DFT results

LDA on r2SCAN+rVV10 geometries predicts that a freestanding Hf₀.₅Zr₀.₅O₂ membrane with (101) faces and 5 cation layers, derived from the tetragonal P42/nmc polymorph (indices defined for lattice constants 3.6, 3.6, 5.2 Å, hafnium and zirconium occupying alternate planes, double-sided adsorption with 1 NH₃ per side in a 45 Å² cell) (remark: not checked against measurements; it may have no barrier to the lower form; sensitive to the arrangement of H; only metastable) has a size of the vacuum-level shift from one face to the other of 0.19 eV.

LDA on r2SCAN+rVV10 geometries gives a free-standing (111) film of 5 cation layers cut from monoclinic (P21/c) ZrO2 (with 1 NH3 taken up on each face per 49 Å² cell) (remark: not checked against measurements; sensitive to the arrangement of H) a size of the vacuum-level shift from one face to the other of 0.00 eV.

r2SCAN+rVV10 gives a vacuum-separated HfO₂ (100) slab containing 6 cation planes and constructed from the non-centrosymmetric orthorhombic structure (space group Pca2_1) (polar axis along c, 2 H₂O adsorbed on each surface per 25 Å² cell) (remark: not checked against measurements; sensitive to the arrangement of H) a size of the vacuum-level shift from one face to the other of 0.01 eV and an IP − IP_bare (each from the bulk valence band edge and averaged over both faces) of -1.81 eV.

PBEsol on r2SCAN+rVV10 geometries gives an unsupported 10-cation-layer slab model of the rutile (P42/mnm) TiO₂ (001) surface (2×2 surface unit cell, area 84 Å², H₂O adsorbed on both sides, 12 on each) (remark: not checked against measurements; some molecules are loosely bound and turn easily; sensitive to the arrangement of H) a size of the vacuum-level shift from one face to the other of 0.03 eV.